Calculated properties

| Formula | Space group | Case | Theory | Remark | Result | measured |
|---|---|---|---|---|---|---|
| BaBr2 (101)/CaCrO4 (110) stack | - | - | r²SCAN+rVV10 | - | work of separation 0.432 J/m²; shortest distance across 2.60 Å; interface dipole 0.627 eV | - |
| rhombohedral ordered Ta0.5Nb0.5C | R-3m | - | r2SCAN | - | mass that the first step takes up as Ni 19.7 % | - |
| BaO (100)/tetragonal BaTiO3 (100) heterojunction | - | - | r²SCAN+rVV10 with HSE06 band edges | - | valence offset (film less substrate) 0.102 eV; conduction offset (film less substrate) 0.0441 eV | - |
| P63/mmc Tb(0001) on P4/nmm TaMoN(001) | - | - | r²SCAN+rVV10 | - | work of separation 2.79 J/m²; shortest distance across 2.35 Å; contact potential 0.613 eV | - |
| Hf5Al3N (10-10)/CoB (210) stack | - | - | r²SCAN+rVV10 | - | work of separation 3.87 J/m²; shortest distance across 2.15 Å; contact potential -0.665 eV | - |
| hexagonal MoS2 (0001)/NaRhO2 (0001) stack | - | - | r²SCAN+rVV10 | - | work of separation 0.728 J/m²; shortest distance across 2.94 Å; interface dipole 2.77 eV | - |
| junction between GaAsSb (Sb content 18.75%) and InGaAs (In content 75%), pseudomorphic on InP(001) | - | - | HSE06 + spin-orbit coupling | - | electron barrier from the first layer into the second -0.347 eV; hole barrier from the first layer into the second 0.204 eV; calculated first layer's gap 0.590 eV; calculated second layer's gap 0.448 eV | - |
| orthorhombic Zn5Ni6La3 | Immm | - | r2SCAN | - | bulk modulus 92 GPa | - |
| monolayer ZrSe3 on TiC(100) | - | - | r²SCAN+rVV10 with HSE06 band edges | this method failed a lab check: a barrier's change between two contacts, against spectra | electron barrier 0.657 eV; hole barrier 0.567 eV | - |
| Ca3BiN (110)/ScAlN2 (110) [wurtzite (10-10)] heterojunction | - | - | r²SCAN+rVV10 with HSE06 band edges | - | valence offset (film less substrate) 3.32 eV; conduction offset (film less substrate) -0.179 eV | - |
| CaO2 (001)/Ba2OTe (001) stack | - | - | r²SCAN+rVV10 | - | work of separation 0.473 J/m²; shortest distance across 2.98 Å; interface dipole -0.214 eV | - |
| BaSiN2 (010)/CuGaSe2 (110) heterojunction | - | - | r²SCAN+rVV10 with HSE06 band edges | - | valence offset (film less substrate) 0.719 eV; conduction offset (film less substrate) 3.49 eV | - |
| X1-lanthanum oxyorthosilicate | - | - | r2SCAN | - | energy of formation -3.6 eV per atom | - |
| ZnTe (110)/SiB3 (010) stack | - | - | r²SCAN+rVV10 | - | work of separation 1.30 J/m²; shortest distance across 2.33 Å; interface dipole -0.298 eV | - |
| orthorhombic perovskite calcium hafnate | - | - | r2SCAN | - | density 6.98 g/cm³; energy above competing phases -38 meV/atom; cohesive energy 7.05 eV/atom | - |
| junction between AlGaSb (Al content 37.5%) and In0.625Al0.25Ga0.125Sb, pseudomorphic on AlSb(001) | - | - | HSE06 + spin-orbit coupling | - | electron barrier from the first layer into the second -0.169 eV; hole barrier from the first layer into the second -0.191 eV; calculated first layer's gap 0.971 eV; calculated second layer's gap 0.611 eV | - |
| Tb on a GaP (110) substrate | - | - | r²SCAN with HSE06 band edges | this method failed a lab check: a barrier's change between two contacts on one III–V crystal; this method failed a lab check: a barrier's change between two nitrides or other such compounds on Si or Ge; 4f levels left out | electron barrier 1.16 eV; hole barrier 1.08 eV | - |
| Au (110)/Ba2ZnSb2 (011) stack, coincidence cell 4 | - | - | r²SCAN+rVV10 | this method failed a lab check: work of separation | work of separation 1.72 J/m² | - |
| CuRhO2 (10-14)/BaS (100) stack | - | - | r²SCAN+rVV10 | - | work of separation 1.09 J/m²; shortest distance across 2.16 Å; interface dipole 2.37 eV | - |
| Bi2TeO5 (100)/Ga2AsP (001) [zincblende (100)] heterojunction | - | - | r²SCAN+rVV10 with HSE06 band edges | - | valence offset (film less substrate) -2.25 eV; conduction offset (film less substrate) -0.925 eV | - |
| Ta (110)/Ga2AsP (100) [zincblende (110)] stack | - | - | r²SCAN+rVV10 | this method failed a lab check: work of separation | work of separation 2.96 J/m² | - |
| hexagonal Ti3GaN2 | P63/mmc | species: N2 | r2SCAN | - | mean energy to give off all its N2 7.88 eV per molecule; mass that it can give off as N2 11.6 % | - |
| NdRhO3 (001)/Si (100) stack, coincidence cell 2 | - | - | r²SCAN+rVV10 | - | work of separation 2.97 J/m²; shortest distance across 1.67 Å; interface dipole -0.396 eV | - |
| P4/nmm LaCuOS(102) on I-42d CuInSe2(110) | - | - | r²SCAN+rVV10 with HSE06 band edges | - | valence offset (film less substrate) -0.145 eV; conduction offset (film less substrate) 1.97 eV | - |
| cubic PbTiO3 (110)/In6S7 (100) heterojunction | - | - | r²SCAN+rVV10 with HSE06 band edges | - | valence offset (film less substrate) -1.72 eV; conduction offset (film less substrate) 0.285 eV | - |
| Ni (111)–HfO2 (210) (polar orthorhombic hafnia type) interface | - | - | r²SCAN+rVV10 with HSE06 band edges | - | electron barrier 2.65 eV | Ni on HfO2: Schottky barrier for electrons = 3.4 eV (ALD film on (100) Si, internal photoemission) |
| ZrSe3 (001)/zinc-blende BN (100) stack | - | - | r²SCAN+rVV10 | - | work of separation 0.478 J/m²; shortest distance across 2.02 Å; interface dipole 0.170 eV | - |
| SrS2 (001)/cubic CdSe (100) heterojunction | - | - | r²SCAN+rVV10 with HSE06 band edges | - | valence offset (film less substrate) 1.05 eV; conduction offset (film less substrate) 2.04 eV | - |
| AuBr (001)/BP (110) heterojunction | - | - | r²SCAN+rVV10 with HSE06 band edges | - | valence offset (film less substrate) 0.222 eV; conduction offset (film less substrate) 0.776 eV | - |
| Pm-3n Nb3Sn(100) on I-42d CuAlTe2(001) | - | - | r²SCAN+rVV10 | - | shortest distance across 2.63 Å | - |
| ZrSiO4 (100)/Ca3AsN (110) heterojunction | - | - | r²SCAN+rVV10 with HSE06 band edges | - | valence offset (film less substrate) -5.42 eV; conduction offset (film less substrate) -0.561 eV | - |
| AgCl (111)/MgBr2 (0001) stack | - | - | r²SCAN+rVV10 | - | work of separation 0.223 J/m²; shortest distance across 3.47 Å; interface dipole 0.448 eV | - |